First-principles data

| crystal | system | functional | remark | result |
|---|---|---|---|---|
| Si(001)-2x1 with a chemisorbed H layer | band of the Si-H stretch of SiH bonded to three Si (2 modes per cell) at the reacting site after the step H* + H* → H2(g) (with one atom from each of two neighbouring top atoms that aren't dimerised (SiH-H and SiH-H); each site atom also has an outer H), 2.4 nm² cell | DFT-PBEsol | the product may have lower forms | intensity-weighted ⟨ν̃_harm⟩ 2096 cm-1 |
| amorphous SiO2 with 4.1 OH per nm² | band of the Si-O stretch of OH bonded to Hf and Si (one mode per cell) at the reacting site before the step O-H* + O-HfCl3* → (O)2HfCl2* + HCl (earlier: HfCl4 binds at O-H and loses Cl as HCl), 1.5 nm² cell | DFT-PBEsol | such values missed their lab check in r2SCAN+rVV10; one small patch, and a learned potential made the glass | ν̃_harm 820 cm-1 |